## adlayer of C2H5 on the Al-terminated (100) surface of RuAl, surface cell area 1.07 nm²
rev-vdW-DF2 results
remark: a forced packing, past saturation
work function at an adsorbate density of 10.2 nm⁻²: 4.85 eV
adsorbate Bader charge, averaged over the adlayer, at 10.2 adsorbates/nm²: -0.69 e
work function at an adsorbate density of 11.2 nm⁻²: 4.43 eV
adsorbate Bader charge, averaged over the adlayer, at 11.2 adsorbates/nm²: -0.72 e

## Si-terminated C54-TiSi2(111) with an adlayer of C atoms, surface cell area 1.36 nm²
rev-vdW-DF2 results
remark: the surface itself rearranges
work function at an adsorbate density of 11.7 nm⁻²: 4.87 eV
adsorbate Bader charge, averaged over the adlayer, at 11.7 adsorbates/nm²: -2.26 e

## Mo in Im-3m, free-standing [111] nanowire (d = 1.64 nm), 37 atoms/cell
PBEsol on rescaled r2SCAN geometries results
remark: this method missed its lab check on elements' work functions
electron work function: 4.45 eV

## Re adatom on suspended graphene with a V_4 vacancy (a C atom plus its three nearest neighbours), adsorbed state, 68-atom supercell of the sheet
r2SCAN+rVV10 results
work function on the adatom side of the sheet: 4.56 eV

## CHC* on Al/Sc-terminated Al3Sc(111), surface cell area 1.16 nm²
rev-vdW-DF2 results
remark: the surface itself rearranges; at best metastable in rev-vdW-DF2; lies above a mixture of thinner and denser layers in rev-vdW-DF2; may be far too high, as forms that rebuild the surface were set aside
work function at an adsorbate density of 7.7 nm⁻²: 3.88 eV

## C adlayer on the mixed Al/Co-terminated CoAl(110) surface, surface cell area 0.91 nm²
rev-vdW-DF2 results
work function at an adsorbate density of 1.1 nm⁻²: 5.01 eV
adsorbate Bader charge, averaged over the adlayer, at 1.1 adsorbates/nm²: -1.66 e
work function at an adsorbate density of 4.4 nm⁻²: 5.01 eV
adsorbate Bader charge, averaged over the adlayer, at 4.4 adsorbates/nm²: -1.36 e
work function at an adsorbate density of 5.5 nm⁻²: 5.09 eV
adsorbate Bader charge, averaged over the adlayer, at 5.5 adsorbates/nm²: -1.27 e

## clean Cu(111) surface after uptake of 13.7 S atoms/nm², 0.66 nm² surface cell
RPBE//r2SCAN+rVV10 results
remark: a rebuilt layer, which a real surface needn't reach; r2SCAN+rVV10 missed its lab check on level shifts
E_vac − E_F: 4.88 eV
ΔWF vs. unmodified surface: 0.22 eV

## CuAl2 in I4/mcm, free-standing 0.99 nm thick (110) film, 9 atomic layers, both faces Al-terminated and cut 1.35 Å above the next Al layer, with 4.9 F atoms/nm² adsorbed in an ordered layer on the top face
PBEsol on rescaled r2SCAN geometries results
remark: this method missed its lab check on elements' work functions
average work function of the top and bottom surfaces: 4.36 eV

## bare Ru(0001) surface, full inhibitor layer of aniline (bound by aniline → C6H6N* + ½ H2), 1.57 nm² periodic slab, molecular surface concentration 1.9 nm⁻²
r2SCAN+rVV10 results
work function φ: 3.72 eV

## Ag in Fm-3m, self-supporting film (orientation (111), thickness 1.19 nm), number of atomic layers N = 5
PBEsol on rescaled r2SCAN geometries results
remark: this method missed its lab check on elements' work functions
electron work function: 4.58 eV

## adlayer of atomic F on Ni-terminated δ-Ni2Si(100) (axes b < a < c), surface cell area 1.05 nm²
rev-vdW-DF2 results
work function at an adsorbate density of 1.0 nm⁻²: 5.14 eV
adsorbate Bader charge, averaged over the adlayer, at 1.0 adsorbates/nm²: -0.86 e
work function at an adsorbate density of 3.8 nm⁻²: 5.76 eV
adsorbate Bader charge, averaged over the adlayer, at 3.8 adsorbates/nm²: -0.84 e

## H adlayer on the mixed Co/Si-terminated CoSi2(110) surface, surface cell area 1.21 nm²
rev-vdW-DF2 results
work function at an adsorbate density of 17.3 nm⁻²: 4.72 eV
adsorbate Bader charge, averaged over the adlayer, at 17.3 adsorbates/nm²: -0.44 e
work function at an adsorbate density of 19.8 nm⁻²: 4.60 eV
adsorbate Bader charge, averaged over the adlayer, at 19.8 adsorbates/nm²: -0.41 e

## Al in Fm-3m, free-standing [111] nanowire (d = 1.58 nm), 85 atoms/cell
RPBE on rescaled r2SCAN geometries results
remark: this method missed its lab check on elements' work functions
electron work function: 3.94 eV

## adlayer of TiCp on N/Ti-terminated TiN(100), surface cell area 1.34 nm²
rev-vdW-DF2 results
work function at an adsorbate density of 0.7 nm⁻²: 3.48 eV
adsorbate Bader charge, averaged over the adlayer, at 0.7 adsorbates/nm²: 0.44 e
work function at an adsorbate density of 2.2 nm⁻²: 3.51 eV
work function at an adsorbate density of 3.7 nm⁻²: 3.44 eV
adsorbate Bader charge, averaged over the adlayer, at 3.7 adsorbates/nm²: 0.29 e
work function at an adsorbate density of 5.2 nm⁻²: 3.06 eV

## NiSi in Pnma, self-supporting film (orientation (001), thickness 0.84 nm), 12-atomic-layer slab, Si-terminated on both sides, unrelaxed spacing of 0.59 Å to the subsurface Ni layer, ordered N adlayer of 5.9 atoms/nm² on the top surface
DFT-r2SCAN results
remark: this method missed its lab check on elements' work functions
average work function of the top and bottom surfaces: 4.70 eV

## RhAl in Pm-3m, self-supporting film (orientation (111), thickness 3.01 nm), 35-atomic-layer slab with two Al-terminated surfaces
PBEsol on rescaled r2SCAN geometries results
remark: this method missed its lab check on elements' work functions
electron work function: 4.64 eV

## NH2* adlayer on HfSi(210) (Si termination, b < c < a), surface cell area 1.07 nm²
rev-vdW-DF2 results
remark: the surface itself rearranges
work function at an adsorbate density of 9.4 nm⁻²: 2.84 eV
adsorbate Bader charge, averaged over the adlayer, at 9.4 adsorbates/nm²: -0.64 e

## initially bare cubic TaN(100), after replacing 2.6 N per nm² by O, 0.77 nm² surface cell
r2SCAN+rVV10 results
remark: a rebuilt layer, which a real surface needn't reach; r2SCAN+rVV10's magnetism here may be an artefact; the starting surface has a lower form
E_vac − E_F: 4.75 eV
ΔWF vs. unmodified surface: 1.63 eV

## RuSi in Pm-3m, self-supporting film (orientation (100), thickness 0.73 nm), 5-atomic-layer slab with two Si-terminated surfaces
DFT-r2SCAN results
remark: this method missed its lab check on elements' work functions; magnetic here, unlike the bulk, perhaps spuriously
electron work function: 5.08 eV

## one Ag atom on free-standing graphene with a divacancy whose 4 rim atoms are replaced by O, where it lands, in a periodic sheet of 70 atoms
r2SCAN+rVV10 results
work function on the adatom side of the sheet: 4.27 eV

## Ir in Fm-3m, self-supporting film (orientation (100), thickness 1.35 nm), number of atomic layers N = 7
PBEsol on rescaled r2SCAN geometries results
remark: this method missed its lab check on elements' work functions
electron work function: 5.71 eV

## pseudomorphic V/Ni(110), 1 ML coverage
r2SCAN+rVV10 results
E_vac − E_F: 4.08 eV
minimum interatomic distance between the first monolayer and substrate Ni: 2.42 angstrom
Bader partial charge per atom in the first layer: 0.69 e
top-layer spin magnetic moment per atom (Hirshfeld, absolute value): 1.44 μB
top-layer ε_d relative to E_F: 0.22 eV

## adlayer of SiCl on the Si-terminated (110) surface of Mo3Si, surface cell area 1.35 nm²
rev-vdW-DF2 results
work function at an adsorbate density of 0.7 nm⁻²: 4.92 eV
adsorbate Bader charge, averaged over the adlayer, at 0.7 adsorbates/nm²: -0.21 e
work function at an adsorbate density of 3.0 nm⁻²: 5.22 eV
adsorbate Bader charge, averaged over the adlayer, at 3.0 adsorbates/nm²: -0.17 e
work function at an adsorbate density of 4.4 nm⁻²: 5.40 eV
adsorbate Bader charge, averaged over the adlayer, at 4.4 adsorbates/nm²: -0.14 e

## pseudomorphic Re/Pt(111), θ = 3 ML
r2SCAN+rVV10 results
remark: the slab's magnetism may be an artefact
E_vac − E_F: 5.12 eV
minimum interatomic distance between the first monolayer and substrate Pt: 2.68 angstrom
Bader partial charge per atom in the first layer: 0.26 e
top-layer spin magnetic moment per atom (Hirshfeld, absolute value): 0.00 μB
top-layer ε_d relative to E_F: -0.56 eV